Task: estimate the GFN1-xTB (tight binding) result for InGa3As3P in No. 160.
Answer: average volume per atom 23.9 Å³ per atom

Q: What does HISS give for GaB2NSb2 in No. 156?
A: The DOS within ~0.2 eV of EF is 0.043 states/eV per atom, the Hill shear modulus is 88.74 GPa, the Hill Young's modulus EH is 214.0 GPa, the C11 is 250.7 GPa, the C12 is 61.21 GPa and the C13 is 41.56 GPa.

Q: What does DFT (r2SCAN) give for copper zinc germanium selenide in No. 40?
A: The density is 5.534 g/cm³, the mean nearest-neighbour (NN) spacing is 2.401 angstrom, the lattice parameter along the a axis is 7.928 angstrom, the b is 7.917 angstrom and the lattice parameter c is 11.11 angstrom.
Experimentally, Cu2ZnGeSe4 (tetragonal) has a density of 5.5 g/cm³ (experimental).

Q: What does DFT (PBEsol) give for RuCoSi in No. 129 (+1.5% biaxial strain in the (001) plane)?
A: The lattice parameter along the a axis is 3.561 angstrom, the lattice parameter c is 5.741 angstrom, the density is 8.579 g/cm³, the mean nearest-neighbour (NN) spacing is 2.311 angstrom, the minimum first-shell distance around Co is 2.303 angstrom and the maximum first-shell bond length around cobalt is 2.643 angstrom.

Task: estimate the HSEsol result for selenium monosulfide in No. 1 (at 1.5 GPa).
Answer: calculated lowest direct bandgap 2.646 eV

Q: What does hybrid DFT (HSE06) give for PbCrF6 in I4/m?
A: The total magnetic moment per atom is 0.25 μB per atom.

Task: estimate the r2SCAN+D3(BJ) result for AuSnBi in No. 166 (remark: doubtful).
Answer: lattice parameter c 26.47 angstrom

Task: estimate the r2SCAN+rVV10 result for Hf3VN in No. 221.
Answer: average volume per atom 16.7 Å³ per atom